At the r²SCAN level, the (010) surface of CaLaMgTaO6 [Pc] shows an ionization potential (IP) of 6.38 eV. At the r2SCAN+rVV10 level, the (103) surface of Sr4Sb2O [I4/mmm] shows a surface formation energy of 0.41 J/m^2. At the r²SCAN level, Ga3Pr4Ge [No. 25] (remark: 4f moments left out; the magnetic order is undecided) shows a maximum atomic magnetic moment μ_max of 0.15 μ_B, a magnetic polarization J of 0.05 T, an absolute spin polarisation at the Fermi level of 34 % and a ferromagnetic stabilization energy relative to the lowest competing magnetic order of 1 meV per magnetic atom. At the r²SCAN level, Ga2RuMn [No. 123] shows an enthalpy of formation of -0.26 eV/atom. At the r²SCAN level, the (411) surface of Zr4Co4Si7 [I4/mmm] (no spin) shows a surface formation energy of 2.34 J/m^2. At the r²SCAN level, Ga2Pd [No. 225] shows a B_0 of 111 GPa. At the r²SCAN level, Heusler SnFeCo2(311) shows an E_vac − E_F of 4.20 eV. According to r²SCAN, Ru2TaTi(110) [No. 225] has a surface formation energy of 2.26 J/m^2. At the DFT (HSE06) level, double perovskite MoNiBa2O6 [No. 225] shows an E_g (HSE06 starting point for G₀W₀) of 3.66 eV. According to r²SCAN, PrCo2In [Pmma] has an atomic volume of 19.7 Å^3/atom. According to r2SCAN+U, CrMn5O8 [No. 12] has a shear modulus μ of 53 GPa and an E of 143 GPa. According to r²SCAN, KSbTeO6 [No. 74] has an enthalpy of formation of -1.50 eV/atom.